Calculated properties

Cs2YScSe4 [P-3m1] / LDA / electron effective mass: 0.60 m_e
ordered SrPb2O2Br0.5Cl1.5 [P1] / r²SCAN+rVV10 / electron effective mass: 0.55 m_e
C16H6Cl2N4 [P21/c], at p = 6 GPa / rVV10 / electron effective mass: 1.48 m_e
HgCdTe2 [P-4m2] / r²SCAN (remark: doubtful: the gap is so narrow that the bands may be inverted) / electron effective mass: 0.02 m_e
ordered MgSn0.5Si0.5N2 [I-42m] / PBEsol+D3 / electron effective mass: 0.24 m_e
Cs2TlBr3 [Immm] / r²SCAN (remark: doubtful) / electron effective mass: 0.70 m_e
C7H3IN4 [P21], at p = 1.5 GPa / r²SCAN+D3(BJ) (remark: doubtful) / electron effective mass: 4.53 m_e
rutile tin dioxide [P42/mnm] / WC / electron effective mass: 0.18 m_e [experiment: electron mass = 0.3 m_e (density-of-states)]